DFT results

[r²SCAN] tetragonal CaScSb (P4/nmm), neutral antisite scandium on the calcium sublattice (Sc(Ca)), vs. pure elements, 24 atoms/cell: energy of formation = 0.4 eV
[PBEsol] tetragonal Ga3S4 (I41/amd), neutral sulfur vacancy (V(S)), 28-atom cell, S-rich growth conditions: energy of formation = 1.6 eV
[PET-MAD-S 1.6 (machine-learned potential)] monoclinic AgCu2 (C2/m), neutral copper vacancy (V(Cu)) (site 3 of 3), 36-atom cell, Ag-rich growth conditions: energy of formation = 0.9 eV
[PET-OMat-S (machine-learned potential)] monoclinic Ga6AlP3As4 (Cm), neutral phosphorus vacancy (V(P)) (site 1 of 3), vs. pure elements, 42 atoms/cell: energy of formation = 3.1 eV